DFT results

According to HSE06, Cd$_2$BaRb$_2$O$_4$ (space group #12) has a calculated band gap of 2.67 eV.
According to HSE06, Pd4Zn2AgSn (space group P4/mmm) has a calculated band gap of 0.00 eV.
At the DSH level, Ca$_2$GeSe$_3$ (space group #164) (in the Ca$_2$SnSe$_3$ lattice) shows a calculated band gap of 2.41 eV.
At the HSE06 level, Ta$_4$SrBaO$_{12}$ (space group #10) shows a calculated band gap of 4.62 eV.
According to HSE06, WZrTa$_2$C$_3$ (space group #160) (in the Ta$_2$NbWC$_3$ lattice) has a calculated band gap of 0.00 eV.
At the PBEsol+DMFT level, IrPt2Ni (space group Pmmm) shows a calculated band gap of 0.00 eV.
According to HSE06, AuCs$_2$H$_5$ (space group #107) has a calculated band gap of 2.33 eV.
At the LDA level, AuIr$_2$Ta (space group #71) shows a calculated band gap of 0.00 eV.
At the HSE12 level, NaLaTe2 (space group P-3m1) shows a calculated band gap of 2.27 eV.
At the HSE06 level, SnIn$_4$ (space group #12) shows a calculated band gap of 0.00 eV.
According to r2SCAN, rhombohedral GaLaO$_3$ (space group #167) (-1% [0001] uniaxial strain) has a calculated band gap of 4.41 eV. In experiments on unstrained GaLaO3 (orthorhombic perovskite, Pnma), the band gap is 4.4 eV.
According to DSH, R-phase FeBiO$_3$ (biaxial ε$_∥$ = -2%, (10$\bar{1}$0) plane) has a calculated band gap of 4.17 eV.
According to r2SCAN0, InGaPSb (space group R3m) has a calculated band gap of 0.52 eV.
According to vdW-DF3-opt2, Zn$_4$Hg$_2$S$_3$Se$_3$ (space group #156) (uniaxial strain ∥ [0001]: +2%, transverse dimensions constant) has a calculated band gap of 0.22 eV.
At the r2SCAN level, SnCdCuAgSeS$_3$ (space group #1) shows a calculated band gap of 0.31 eV.
At the TASK level, rhombohedral Al4C3 (space group R-3m) (+2% biaxial strain in the (10-10) plane) shows a calculated band gap of 1.76 eV. As measured, unstrained Al4C3 (R-3m) has a band gap of 3.0 eV (approximate value).